Calculated properties

When a freestanding sheet of I$_{2}$Mg (P3m1, #156) (2 monolayers) is calculated with HSE06+D3, the conduction band minimum below the vacuum level is 2.53 eV. We ran HISS on a freestanding sheet of Br$_{2}$OV (Immm, #71) (3 monolayers) (remark: doubtful: this k-mesh is coarse for a metal) and found that its conduction band minimum below the vacuum level is 6.15 eV. We ran optPBE-vdW on a freestanding sheet of HfS$_{3}$Se$_{3}$Sn$_{2}$ (R3, #146) (1 layer thick) (remark: doubtful) and found that its conduction band minimum below the vacuum level is 5.72 eV. When the (11-20) surface of FrLuS2 (R-3m) (7.9 Å film) is calculated with GGA-PBEsol, the conduction band minimum below the vacuum level is 1.96 eV. We ran r²SCAN+D3(BJ)-ATM on a freestanding sheet of ordered Hf$_{0.2}$Zr$_{0.8}$Se$_{2}$ (C2/m, #12) (2 monolayers) and found that its conduction band minimum below the vacuum level is 5.16 eV. We ran r²SCAN+D3(BJ) on a (110) slab of Bi$_{2}$Ge$_{2}$O$_{7}$ (C2/m, #12) (d$_{slab}$ = 11.3 Å) and found that its conduction band minimum below the vacuum level is 3.49 eV. We ran DFT-LDA on the (100) surface of Na2CN2 (C2/m) (7.1 Å film) and found that its conduction band minimum below the vacuum level is 2.17 eV. When the (001) surface of VGe2O6 (C2/c) (5.2 Å film) is calculated with HSE (remark: doubtful), the conduction band minimum below the vacuum level is 5.28 eV. When a freestanding sheet of ordered Sn$_{0.5}$Ge$_{0.5}$SSe (P2$_{1}$/m, #11) (3 monolayers) is calculated with rev-vdW-DF2 (remark: doubtful), the conduction band minimum below the vacuum level is 5.84 eV. When a freestanding sheet of C$_{3}$NH$_{5}$Br is calculated with GGA-PBEsol, the conduction band minimum below the vacuum level is 2.94 eV. We ran HLE17 on a (010) slab of C$_{2}$CoLa (Cc, #9) (d$_{slab}$ = 13.5 Å) and found that its conduction band minimum below the vacuum level is 3.12 eV. When a (110) slab of O$_{4}$Sc$_{4}$Se$_{4}$Ti (C2/m, #12) (d$_{slab}$ = 10.1 Å) is calculated with GGA-PBEsol, the conduction band minimum below the vacuum level is 4.96 eV.